Calculated properties

formula & space group & system & theory & remark & result \\
\hline
barium cyanamide & R3̄m, #166 & -1% isotropic strain within the (0001) plane & HSE & - & V/N 20.2 A^3/atom \\
AgCa₂Cd & P4/mmm, #123 & - & PET-OMat-S (machine-learned potential) & - & enthalpy of formation -0.33 eV atom⁻¹ \\
Sc3Pd2Au & P4/mmm & - & LDA & - & DOS within ~0.2 eV of EF 0.778 states/eV per atom \\
Hg₂PdY₃ & P3̄m1, #164 & - & GGA-PBEsol & without LO-TO splitting & maximum zone-center phonon frequency (no LO-TO splitting) 154 cm^-1 \\